| compound | symmetry | case | method | result |
|---|---|---|---|---|
| zinc-blende FeN | - | - | DFT (LDA) | mean density of states in a window of roughly ±0.2 eV centred on EF 0.634 states/eV per atom; mean Fermi speed 3.770 10⁵ m/s |
| SnSeO4 | #62 | Fe dopant on a Sn site, 1 in 4 | BLYP | cell spin magnetic moment 4 μB; largest local spin magnetic moment μ_spin 3.468 μB |